DFT results

Co2PtCuO4 [P2/m] | PBEsol+DMFT | largest local d moment surviving at long times in the paramagnet: 0.237 μ_B | max. d-shell μ_inst: 1.119 μ_B | quasiparticle mass renormalization: 1.190